HSE06 on r²SCAN geometries gives a Ga atom (neighbours O at 1.84, 1.85, 1.85 and 1.90 Å; nearest metal Ga at 2.82 Å; 2.01 Å from the defect) at an O vacancy (charge +2; the missing O was bonded to 3 Ga; nearest metals Ga at 2.0 Å, Ga at 2.1 Å, Ga at 2.7 Å, Ga at 3.0 Å and Ga at 3.0 Å) in amorphous Ga2O3 (remark: such values missed their lab check; a learned potential made the glass) a ⁷¹Ga C_Q of 32.0 MHz and a quadrupole asymmetry parameter η of 0.63.